First-principles data

Q: What does r2SCAN+rVV10 give for LiOH·H2O(011) surface [Ama2, orthorhombic]?
A: The surface energy is 0.48 J/m².